formula & symmetry & case & functional & remark & anisotropic component (A∥ − A_iso)/2 of the ⁹¹Zr hyperfine tensor [MHz] \\
\hline
monoclinic zirconia & P21/c & V_O defect, charge -1, spin 1/2, on the O site with 4 Zr at a mean 2.21 Å, about C1 symmetry, nucleus: Zr with 7 O at 2.05 to 2.29 Å, 5.81 Å from the atom with the most spin & HSE06 & hardly checked against measurements for such a metal; the orbital term is left out, and may be large; the isotropic part lacks core polarization & 0.58 \\